Computed values

1. cubic intermetallic BeTi [Pm-3m]: DFT-r2SCAN a-axis lattice constant 2.927 angstrom; vs observed: a = 2.94 Å (B2, CsCl type, metastable phase, approximate stoichiometry)
2. hexagonal intermetallic ScHfPd4Ga2 [P-6m2], point defect V_Ga[0], simulation box of 32 atoms: DFT-r2SCAN N(E) within ~0.4 eV of EF 0.511 states/eV per atom
3. tetragonal BaCuSe2 (barium copper selenide) [P4/nmm], (001) facet, thickness t = 9.4 Å: HSE12s WF 5.44 eV
4. Y3AlN [Pm-3m], Si substituting for Al, 1 in 8: DFT-PBEsol energy of substitution -0.25 eV
5. KZnP [P63/mmc], (11-20) surface, 8.1 Å film: HISS theoretical direct band gap 2.307 eV
6. monoclinic Hf4TiSSe9 [Cm], sheet, 2 monolayers: r2SCAN+D3(BJ) theoretical direct band gap 0.448 eV
7. tetragonal Hf2PdGe2 (hafnium palladium germanide) [P4/mbm], (100) facet, thickness t = 9.8 Å: DFT-HSE06 N(E) within ~0.2 eV of EF 0.441 states/eV per atom
8. CaCuBi [P31m], neutral Ca vacancy, 27-atom cell, from the pure elements: DFT-r2SCAN defect formation enthalpy ΔHf 2.45 eV
9. orthorhombic strontium dioxide (SrO2) [Cmcm], point defect K_Sr, 1 of 12 replaced: DFT-HSE06 theoretical largest Eg near the Fermi energy 3.809 eV, theoretical energy gap between occupied and unoccupied states 0.417 eV, total spin moment ms of the cell 1 Bohr magnetons, maximum spin magnetic moment on a single atom 0.300 Bohr magnetons
10. Ba2Pd6GaAl [R-3], (11-20) surface, 13.3 Å film: DFT-r2SCAN WF 3.64 eV
11. tetragonal intermetallic Mg5Sc3 [I4/mmm], (100) facet, thickness t = 12.6 Å: WC N(E) within ~0.2 eV of EF 1.154 states/eV per atom
12. tetragonal Ti3Co5B2 (titanium cobalt boride) [P4/mbm], point defect V_Ti[0] (8-fold site), simulation box of 40 atoms: HISS N(E) within ~0.4 eV of EF 0.274 states/eV per atom
13. monoclinic Sc8Pt4Cu2ZnCd [P2/m]: r2SCAN+SOC enthalpy of formation -0.85 eV/atom
14. Ni2SnTe2 [P63/mmc]: MACE-MPA-0 (machine-learned potential) (remark: doubtful: it includes the strain energy of another functional's geometry) enthalpy of formation -0.26 eV/atom
15. trigonal TiSi3TaC5 [P3m1]: r2SCAN+D3(BJ)+SOC N(E) within ~0.4 eV of EF 0.188 states/eV per atom
16. MgCdZn2Se4 [P3m1]: DFT-HSE06 theoretical largest Eg near the Fermi energy 2.084 eV, theoretical energy gap between occupied and unoccupied states 2.084 eV